benzotriazole adsorbed on β-Si3N4(0001) with 6.0 F and 6.0 NH per nm² (molecular adsorbate, areal density 0.67 nm⁻²) was studied in r2SCAN+rVV10, where its E_def,surf equals 0.05 eV, its adsorbate preparation energy equals 0.01 eV, its interaction energy between the distorted adsorbate and distorted surface equals -0.77 eV and its nonlocal correlation contribution to the adsorption energy (dispersion) equals -0.32 eV. TiCp(NMe2)3 adsorbed on hydroxylated α-Al2O3(0001), with 15.3 bridging OH per nm² (molecular adsorbate, areal density 0.73 nm⁻²) was studied in r2SCAN+rVV10, where its E_def,surf equals 0.03 eV, its adsorbate preparation energy equals 0.14 eV, its interaction energy between the distorted adsorbate and distorted surface equals -1.19 eV and its nonlocal correlation contribution to the adsorption energy (dispersion) equals -0.71 eV. Within r2SCAN+rVV10, EtSH adsorbed on Si(100)-(2×1), with one OH and one H on each dimer, and every OH on the same side of the row (molecular adsorbate, areal density 0.85 nm⁻²) is found to have an E_def,surf of 0.07 eV, an adsorbate preparation energy of 0.01 eV, an interaction energy between the distorted adsorbate and distorted surface of -0.64 eV and a nonlocal correlation contribution to the adsorption energy (dispersion) of -0.21 eV. Within r2SCAN+rVV10, H₂S on hydroxylated monoclinic HfO₂(001) with 7.6 bridging OH per nm² (molecular adsorbate, areal density 0.95 nm⁻²) is found to have an E_def,surf of 0.27 eV, an adsorbate preparation energy of 0.01 eV, an interaction energy between the distorted adsorbate and distorted surface of -0.95 eV, a nonlocal correlation contribution to the adsorption energy (dispersion) of -0.22 eV, an adsorption ΔZPE of 0.09 eV and a highest adsorbate harmonic frequency of 2582 cm-1. SiMe4 adsorbed on dried amorphous SiO2, with strained, exposed Si and 1.4 free OH per nm² (molecular adsorbate, areal density 0.69 nm⁻²) was studied in r2SCAN+rVV10 (remark: one small patch, and a learned potential made the glass; the surface is metastable, as it has a lower form), where its E_def,surf equals 0.01 eV, its adsorbate preparation energy equals 0.02 eV, its interaction energy between the distorted adsorbate and distorted surface equals -0.50 eV and its nonlocal correlation contribution to the adsorption energy (dispersion) equals -0.40 eV. Within r2SCAN+rVV10, CoCp2 adsorbed on TiN(111), with a full layer of O in the places of the next N (molecular adsorbate, areal density 1.08 nm⁻²) (remark: an idealized termination) is found to have an E_def,surf of 0.13 eV, an adsorbate preparation energy of 0.19 eV, an interaction energy between the distorted adsorbate and distorted surface of -1.87 eV and a nonlocal correlation contribution to the adsorption energy (dispersion) of -0.52 eV. ReO3Me adsorbed on bare Cu(111) (molecular adsorbate, areal density 1.14 nm⁻²) was studied in r2SCAN+rVV10, where its E_def,surf equals 0.14 eV, its adsorbate preparation energy equals 2.02 eV, its interaction energy between the distorted adsorbate and distorted surface equals -3.16 eV and its nonlocal correlation contribution to the adsorption energy (dispersion) equals -0.48 eV. Hf(OMe)4 adsorbed on bare Ru(0001) (coverage 0.99 per nm², intact) was studied in r2SCAN+rVV10, where its E_def,surf equals 0.25 eV, its adsorbate preparation energy equals 2.72 eV, its interaction energy between the distorted adsorbate and distorted surface equals -5.87 eV and its nonlocal correlation contribution to the adsorption energy (dispersion) equals -1.03 eV. SiH3(NMe2) adsorbed on bare monoclinic ZrO2(-111) (molecular adsorbate, areal density 0.75 nm⁻²) was studied in r2SCAN+rVV10, where its E_def,surf equals 1.18 eV, its adsorbate preparation energy equals 2.30 eV, its interaction energy between the distorted adsorbate and distorted surface equals -5.20 eV and its nonlocal correlation contribution to the adsorption energy (dispersion) equals -0.52 eV. Al(NMe2)3 adsorbed on bare cubic TaN(100), distorted (molecular adsorbate, areal density 0.65 nm⁻²) was studied in r2SCAN+rVV10 (remark: the thin slab distorts; the surface is metastable, as it has a lower form), where its E_def,surf equals 0.76 eV, its adsorbate preparation energy equals 1.94 eV, its interaction energy between the distorted adsorbate and distorted surface equals -6.80 eV and its nonlocal correlation contribution to the adsorption energy (dispersion) equals -0.93 eV.